isolated Zn atom adsorbed at the B-type ledge of Al(111) (triangular microfacet geometry) / PBEsol (remark: the same calculation in r2SCAN+rVV10 missed its lab check on barriers) / hopping barrier on the upper terrace 0.085 eV / hopping barrier along the step's foot 0.306 eV / barrier for descending the step by a hop, from its upper edge 0.089 eV / Ehrlich-Schwoebel barrier by a hop (descent saddle less terrace saddle) 0.104 eV / barrier for descending the step by exchange, from its upper edge 0.009 eV / Ehrlich-Schwoebel barrier by exchange (descent saddle less terrace saddle) 0.024 eV
a single Ag adatom at a close-packed step of fcc Co(100) / RPBE (remark: the same calculation in r2SCAN+rVV10 missed its lab check on barriers) / hopping barrier on the upper terrace 0.253 eV / hopping barrier along the step's foot 0.133 eV / barrier for descending the step by a hop, from its upper edge 0.455 eV / Ehrlich-Schwoebel barrier by a hop (descent saddle less terrace saddle) 0.189 eV / barrier for descending the step by exchange, from its upper edge 1.018 eV / Ehrlich-Schwoebel barrier by exchange (descent saddle less terrace saddle) 0.751 eV